Computed values

- CuAuThTe3 in Cmcm: r2SCAN+rVV10 volume 27 A^3/atom
- HfTiH3 in Pma2: DFT-r2SCAN E<sub>form</sub> -0.5 eV/atom
- WTiB<sub>2</sub>O<sub>8</sub> in No. 119: DFT-HSE06 calculated E<sub>g</sub> 3.7 eV
- Au<sub>2</sub>NaCsTe<sub>2</sub> in No. 72: vdW-DF3-opt2 density ρ 6.34 g/cm^3, decomposition energy ΔE<sub>d</sub> (compound minus competing phases) 44 meV atom⁻¹
- Li<sub>2</sub>SeCl<sub>6</sub> in No. 162: r2SCAN+rVV10 density ρ 2.74 g/cm^3, decomposition energy ΔE<sub>d</sub> (compound minus competing phases) 95 meV atom⁻¹, atomisation energy per atom 2.68 eV/atom
- PtNa<sub>2</sub>Se<sub>2</sub> in No. 36: r2SCAN+rVV10 density ρ 6.01 g/cm^3, decomposition energy ΔE<sub>d</sub> (compound minus competing phases) -27 meV atom⁻¹, atomisation energy per atom 3.70 eV/atom
- BiLa<sub>2</sub> in No. 139: r2SCAN+rVV10 maximum atomic magnetic moment μ<sub>max</sub> 0.25 μ_B, net magnetization 0.11 T, absolute spin polarisation at the Fermi level 15 %, energy by which FM order is favored over the best competing order 5 meV per magnetic atom
- MgInBiH in P4/nmm: PBEsol with the coupling to phonons γ 4.99 mJ/(mol K²)